formula & space group & system & functional & remark & result \\
\hline
N adatom on clean Cu(100) & - & surface concentration 0.99E14 cm-2 & RPBE & - & closest bonding distance of adsorbate N to surface Cu 1.93 Å \\
InGaZnO4 & P2/m & Li on Zn's site next to Mg on Zn's site, Ga and Zn ordered in rows, charge -1, atom: Mg with 5 O at 1.96 to 2.15 Å, part of the defect & r²SCAN & - & net Bader charge on Mg in the ground state 1.67 e \\
gas-phase reaction [LiF]2 → 2 LiF & - & - & r2SCAN-D4//PBE0-D3(BJ) & - & reaction enthalpy for dissociation at 298 K 254.1 kJ/mol \\
single Mo adatom at an Ag-substituted close-packed step of Mo(110), with every second edge atom replaced by Ag & - & - & transition-state theory on PBEsol with r2SCAN+rVV10's prefactor & the same calculation in r2SCAN+rVV10 missed its lab check on barriers; the adatom is metastable, as it's lower once it enters or rearranges the surface; the added element's arrangement is assumed; the prefactor is assumed, and may be tenfold off & kex,down per path (T = 25 °C) 200000 s⁻¹; kex,down per path (T = 100 °C) 5.2e+06 s⁻¹; kex,down per path (T = 250 °C) 2e+08 s⁻¹; kex,down per path (T = 400 °C) 1.6e+09 s⁻¹ \\
amorphous 2:1:1 indium-gallium-zinc oxide & - & O atom (neighbours Ga at 1.92 Å (which has 4 O), Zn at 2.00 Å (4 O), In at 2.14 Å (4 O), Zn at 2.24 Å (5 O); 2.98 Å from the defect) at an O vacancy (charge +1; the missing O was bonded to 3 In and 1 Zn; nearest metals In at 1.9 Å, Zn at 2.2 Å, In at 2.3 Å, In at 2.4 Å and Ga at 3.3 Å) & LAK on r2SCAN geometries & not checked against measurements; a learned potential made the glass; this form is never the stable one in HSE06 & ¹⁷O Fermi contact term -50.7 MHz; smallest-magnitude principal component of the oxygen-17 hyperfine interaction -36.5 MHz; principal value of A(¹⁷O) with the second-largest magnitude -36.6 MHz; principal value of A(¹⁷O) with the largest magnitude -79.2 MHz \\
gaseous Ru(OMe) & - & name: methoxoruthenium & PBE0-D3(BJ)//ωB97X-D3(BJ) & not checked against measurements; not a one-electron transition, so may not be a spectrum's first strong band & vertical first electron affinity 0.70 eV \\
amorphous In-Ga-Zn oxide (In:Ga:Zn = 1:2:1) & - & O atom (bonded to 1 In, 2 Ga and 1 Zn; 2.88 Å from the defect) at interstitial H (charge -1; as H on metal; nearest metals Ga at 1.5 Å, Ga at 2.7 Å, In at 2.8 Å, Ga at 3.0 Å and Ga at 3.0 Å) & LAK on r2SCAN geometries & such values missed their lab check; a learned potential made the glass; usually not the lowest form at this charge; includes a lasting rearrangement of the glass; the sign means little, as η is near 1 & C_Q(¹⁷O) -2.05 MHz \\
gas-phase electron–NCO collision process yielding the CN⁺ fragment ion, a neutral O atom and 2 free electrons & - & parent molecule: the neutral radical of the isocyanato ligand & r2SCAN-D4//ωB97X-D3(BJ) & not checked against measurements & 0 K thermochemical threshold energy 20.12 eV \\